DFT results

two-atom system of uncharged Ca and Ti in free space, head-on approach along the lowest potential curve found, at the stated c.m. energy | scalar-relativistic LDA (remark: not checked against measurements) | distance of closest approach (at 1000 eV) 0.4808 Å | distance of closest approach (at 3000 eV) 0.320 Å
an isolated pair of neutral Cr and Bi atoms, lowest electronic state found, head-on collision, by centre-of-mass energy | scalar-relativistic CCSD(T) (remark: not checked against measurements) | distance of closest approach (at 300 eV) 0.904 Å | distance of closest approach (at 1000 eV) 0.660 Å | distance of closest approach (at 3000 eV) 0.4756 Å
two-atom system of uncharged Ni and Zn in free space, head-on approach along the lowest potential curve found, at the stated c.m. energy | scalar-relativistic r2SCAN (remark: not checked against measurements) | distance of closest approach (at 1 eV) 1.804 Å | distance of closest approach (at 3 eV) 1.661 Å | distance of closest approach (at 10 eV) 1.445 Å | distance of closest approach (at 30 eV) 1.225 Å | distance of closest approach (at 100 eV) 0.979 Å | distance of closest approach (at 300 eV) 0.762 Å
two-atom system of uncharged He and Fe in free space, head-on approach along the lowest potential curve found, at the stated c.m. energy | scalar-relativistic r2SCAN (remark: not checked against measurements) | distance of closest approach (at 1000 eV) 0.2191 Å | distance of closest approach (at 3000 eV) 0.1178 Å